DFT results

Ga diffusion along the Σ7 (21-30)[0001] symmetric tilt grain boundary in hcp Ru was studied in DFT (PBEsol) (remark: the same calculation in r2SCAN missed its lab check), where its segregation energy from its most stable site in bulk Ru (negative if bound) equals -0.96 eV.